First-principles data

DD-PBE0 on HSE06 geometries run on m-O2Zr, tantalum–aluminum complex (TaZr–AlZr), charge +1, spin 1/2, about C1 symmetry, nucleus: Zr with 7 O at 2.04 to 2.36 Å, 2.36 Å from the atom with the most spin (remark: a lower, rearranged state exists) finished: e²qQ/h (⁹¹Zr) = -38.5 MHz, net spin within the atom's Voronoi cell = -0.009 electrons